B3LYP predicts that Er1 Rb1 S2 in R-3m, No. 166 (at 2 GPa) has a magnetic moment of 0.75 μB/atom.
r²SCAN-L gives O7 Pb1 Pr2 Sc2 in I4/mmm, No. 139 a magnetic moment of 0.33 μB/atom.
LDA+U gives MnV2O2F8 in C2/m (at 1 GPa) a magnetic moment of 0.38 μB/atom.
PBEsol gives Mn1 Ni4 Pt1 in Cmmm, No. 65 a magnetic moment of 1.01 μB/atom.
LAK gives Ga2 Mn2 S5 in P-3m1, No. 164 (spins ferromagnetic) a magnetic moment of 1.11 μB/atom.
LDA+U predicts that Gd1 Pd1 Sn1 in P-62m, No. 189 has a magnetic moment of 2.38 μB/atom.
PBEsol+SOC predicts that Ge1 Mn1 Mo1 V1 in F-43m, No. 216 (remark: not the ground state; doubtful) has a magnetic moment of 0.46 μB/atom.
PBEsol gives Fe4 Ge2 Ir1 Ni1 in P-4m2, No. 115 a magnetic moment of 1.16 μB/atom.
Experimentally, Fe0.7Ni0.3 (alloy) has a saturation moment per atom of 2.272 μB (2 K, mean moment, mainly bcc with minor fcc before annealing). PBEsol gives Fe7 Ni3 in C2/m, No. 12 a magnetic moment of 1.76 μB/atom.
r2SCAN predicts that Co1 Fe1 Li1 O3 in C2, No. 5 has a magnetic moment of 0.17 μB/atom.
r2SCAN predicts that Cs2NaSmCl6 in Fm-3m (at 2 GPa) has a magnetic moment of 0.50 μB/atom.
HSE06 predicts that UCo5Si3 in P4/mmm has a magnetic moment of 0.79 μB/atom.